TbErAg2Se4 (Cmm2) by DFT (r2SCAN) -> ΔE(VB1–VB2) 0.38 eV
Ca6Pb2NCl (Fm-3m) by r²SCAN+rVV10 -> ΔE(VB1–VB2) 0.00 eV
C21H14BrNO (P-1) by r²SCAN+rVV10 -> ΔE(VB1–VB2) 0.01 eV
praseodymium yttrium copper oxide PrYCu2O4 (P-3m1) by DFT (r2SCAN) -> ΔE(VB1–VB2) 0.00 eV
K5Cl4F (I4/mmm) by r²SCAN+rVV10 -> ΔE(VB1–VB2) 0.00 eV
francium sodium bismuth bromide Fr2NaBiBr6 (Fm-3m) by r²SCAN+rVV10 -> ΔE(VB1–VB2) 0.20 eV
BaBe2(BO3)2 (Fddd) by DFT (r2SCAN) -> ΔE(VB1–VB2) 0.00 eV
C14H6N2O4 (P-1) by r²SCAN+rVV10 -> ΔE(VB1–VB2) 0.19 eV
C20H24BrNO3 (P1) by r²SCAN+rVV10 -> ΔE(VB1–VB2) 0.20 eV
C8H13NO2 (P21) by r²SCAN+rVV10 -> ΔE(VB1–VB2) 0.01 eV
Tl2Hg(SeO3)2 (R-3m) by DFT (r2SCAN) -> ΔE(VB1–VB2) 0.18 eV
lanthanum zinc aluminum selenide La3ZnAlSe7 (P63) by r²SCAN+rVV10 -> ΔE(VB1–VB2) 0.01 eV
Sr2LaTa3O11 (Immm) by DFT (r2SCAN) -> ΔE(VB1–VB2) 0.15 eV
Na4ErY3Se8 (R-3m) by r²SCAN+rVV10 -> ΔE(VB1–VB2) 0.00 eV
calcium silver vanadium oxide CaAgVO4 (P21/m) by DFT (r2SCAN) -> ΔE(VB1–VB2) 0.00 eV
RbAs2S4 (P-1) by r²SCAN+rVV10 -> ΔE(VB1–VB2) 0.29 eV
CuAsO4 (I-4) by DFT (r2SCAN) -> ΔE(VB1–VB2) 0.00 eV
rubidium thallium cerium sulfide RbTl3Ce2S6 (C2/m) by r²SCAN+rVV10 -> ΔE(VB1–VB2) 0.59 eV
calcium lanthanum protactinium selenide Ca2LaPaSe6 (R3) by r²SCAN+rVV10 -> ΔE(VB1–VB2) 0.01 eV
ZnAlF5·2H2O (Imma) by DFT (r2SCAN) -> ΔE(VB1–VB2) 0.00 eV
Tl2Ba4O6(CO3) (Cm) by DFT (r2SCAN) -> ΔE(VB1–VB2) 0.15 eV
CsNa(SH)2 (I4/m) by DFT (r2SCAN) -> ΔE(VB1–VB2) 0.24 eV
Cs2CaZn2S4 (C2/m) by r²SCAN+rVV10 -> ΔE(VB1–VB2) 0.02 eV
Ag3Ge5P6 (I-43m) by DFT (r2SCAN) -> ΔE(VB1–VB2) 0.53 eV